DFT results

According to r2SCAN, Na6O5AsCl (space group F-43m, cubic) has a sodium electric field gradient (V_zz) of 2.59 ×10²¹ V/m², a (V_xx − V_yy)/V_zz at the Na site of 0.28, an absolute value of the nuclear quadrupole coupling constant of sodium of 6.50 MHz, a frequency of the uppermost Na NQR line of 3.29 MHz, an arsenic electric field gradient (V_zz) of 0.00 ×10²¹ V/m² and a chlorine electric field gradient (V_zz) of 0.00 ×10²¹ V/m².

According to r2SCAN, HgRb2CsF6 (space group P21/c, monoclinic) has a net spin moment of 0.00 μB/atom.

According to r2SCAN, Gd2GeWO8 (space group I-4, tetragonal) has a net spin moment of 0.00 μB/atom.

According to r2SCAN, SrPF (space group Cmcm) has a real permittivity ε′ at 633 nm of 0.02 and an imaginary relative permittivity (2nk) at 633 nm of 0.42.

At the r2SCAN level, GaZn3Hf2 (space group Fmmm, orthorhombic) shows a hafnium 5d density of states at the Fermi energy per eV per hafnium atom of 0.86, a zinc 3d density of states at the Fermi energy per eV per zinc atom of 0.017, a gallium 4s density of states at the Fermi energy per eV per gallium atom of 0.005 and a gallium 4p density of states at the Fermi energy per eV per gallium atom of 0.12.

According to r2SCAN, Y6RuPd5 (space group Cmmm) has a ρλ along the worst axis of 13.1 ×10⁻¹⁶ Ω m².

At the r2SCAN level, ZrSc2YAs4 (space group P2/m, monoclinic) shows a shear modulus of 65.2 GPa, a Young's modulus of 160 GPa, a Poisson's ratio of 0.23, a crystal density of 5.54 g/cm^3, a bulk modulus of elasticity of 96.9 GPa and a universal elastic anisotropy index of 0.49.

According to r2SCAN+rVV10 shifted to the HSE06 gap, PuKRb2Cl6 (space group P21/c, monoclinic) has a static index of refraction (electronic only) of 1.57, an electronic part of the relative permittivity (ε_el) of 2.48, a n at 589 nm of 1.59, a Δn(λ → ∞) of 0.005, a Δn at 589 nm of 0.005 and an Abbe value of 57.